First-principles data

Sn<sub>2</sub>GeSi (Pmm2), (001) biaxial strain, ε = -1% by GGA-PBE (remark: doubtful) → electronic density of states near the Fermi level (within about 0.2 eV) 0.055 states/eV per atom
Ga<sub>3</sub>Al<sub>5</sub>N<sub>8</sub> (Cm), (001) biaxial strain, ε = -0.5% by MS2 → calculated bandgap 3.54 eV